Simulation summary

compound & space group & case & theory & result \\
\hline
K2CaSn2S4 & C2/m & +3.6% biaxial strain in the (100) plane, other dimensions held & optB88-vdW & calculated minimum direct energy gap 1.135 eV \\
tetragonal LaTi2MgC & P4/mmm & - & PET-OMat-S (machine-learned potential) & heat of formation 0.0 eV/atom \\
beta-MoB & Cmcm & +3.6% biaxial strain in the (100) plane, other dimensions held & HSEsol & electronic DOS in a window of about ±0.2 eV centered on the Fermi energy 0.367 states/eV per atom; avg. Fermi velocity v_F 7.055 10⁵ m/s; E_strained − E_unstrained 62.95 meV atom⁻¹; mean in-plane stress σ_∥ (positive = tensile) 25.66 GPa \\
Sr2AgO4 & I4/mmm & - & PBEsol & bulk modulus B_0 115 GPa \\
trigonal Hg2Zn4S3Se3 & P3m1 & under uniaxial strain of -2% in the [0001] direction & vdW-DF3-opt2 & E_strained − E_unstrained 2.760 meV atom⁻¹; uniaxial stress (tension positive) -1.717 GPa \\
Sr2SSe & R3m & - & HSE06 & calculated energy band gap 3.3 eV \\
triclinic CuHg2GaSeS3 & P1 & - & r2SCAN & heat of formation -0.5 eV/atom \\
Mg2CdZn3Se6 & P3m1 & - & PBEsol & heat of formation -0.7 eV/atom \\